Computed values

We ran AM05 on the (100) CaPtAl surface [P4/nmm] (6.3 Å film) (remark: doubtful) and found that its density of states within about 0.2 eV of the Fermi energy is 0.442 states/eV per atom.
When Co on the Rh site in RhSn [P-3m1] (1 in 18) is calculated with DFT (LDA), the density of states within about 0.4 eV of the Fermi energy is 0.438 states/eV per atom.
We ran PET-OMat-S (machine-learned potential) on Ni8Ga2Sb [C2/m] (remark: without LO-TO splitting) and found that its ω_max(Γ) is 257 cm^-1.
We ran MACE-MPA-0 (machine-learned potential) on Pd substituting for Rh in Mg2RhSn [P63/mmc] (1 in 8) and found that its ΔE_sub is 0.0 eV.
We ran MACE-MPA-0 (machine-learned potential) on lanthanum yttrium oxide [Pmn21] and found that its ΔE_mix vs. Pnma Y2O3 and Pnma La2O3 is 30.18 meV atom⁻¹.
When the (110) FePd4 surface [I4/m] (12.9 Å film) is calculated with MEAM (force field), the surface energy is 2.0 J m-2.
We ran DFT-PBEsol on neutral Co on the Ni site (site 4 of 4) in Fe4Co2Pt5Ni5 [Amm2] (32-atom cell) and found that its density of states within about 0.4 eV of the Fermi energy is 0.873 states/eV per atom, its electron spin polarization in an energy window around E_F is -46.90 %, its total magnetization of the cell is 41.16 μB and its largest single-site spin moment (m_max) is 2.983 μB.
We ran DFT-PBEsol on Zr substituting for Ti in TiRhAs [Pnma] (25% Zr) (remark: doubtful: the average over energy may be far from the value at the Fermi level itself, and can even change the other way) and found that its density of states within about 0.4 eV of the Fermi energy is 0.434 states/eV per atom.
We ran r²SCAN+D4 on the (11-20) surface of SrHOI [P63mc] (10.5 Å film) and found that its surface energy is 0.4 J m-2.
We ran optB88-vdW on Br on the Te site in TaMo3Se7Te [P3m1] (1 in 4) (remark: doubtful: the cells may differ in a second way, such as a distortion that only some of them made, so their differences needn't come from the stated change) and found that its density of states within about 0.4 eV of the Fermi energy is 0.280 states/eV per atom.
When C substituting for B in Ca3IrNi6B2 [C2/m] (1 in 6) is calculated with DFT-PBEsol, the density of states within about 0.4 eV of the Fermi energy is 0.515 states/eV per atom.
When InGaBSb3 [Imm2] is calculated with DFT-PBEsol (remark: without LO-TO splitting), the ω_max(Γ) is 475 cm^-1.
We ran PET-MAD-S 1.6 (machine-learned potential) on neutral Al on the Pt site (9-fold site) in BaPt4Al6 [P-6m2] (33-atom cell, from the pure elements) and found that its E_f is 2.9 eV.
We ran HSE12+SOC on the (110) Nb3W2Mo surface [P4mm] (6.8 Å film) and found that its calculated energy gap is 0.0 eV.
When the (001) surface of La5RuTe4 [I4/m] (6.4 Å film) is calculated with vdW-DF3-opt2, the density of states within about 0.2 eV of the Fermi energy is 0.977 states/eV per atom.
When Zn on the Fe site (next to 3 Co, 7 Fe and 4 Ga) in Fe4CoGa2 [R-3m] (1 in 16) is calculated with PBEsol+DMFT, the largest persistent d-electron local moment in the paramagnet is 2.131 μB and the max. instantaneous d moment is 2.496 μB.